DFT results

According to HSE06, C on Ge's site next to Si on Ge's site in diamond-cubic Ge (Fd-3m) (at the measured lattice, charge 0, C3v symmetry) has a bond length r(Si–C) at the defect centre (64-site cell, one-point Brillouin-zone sampling) of 1.989 Å.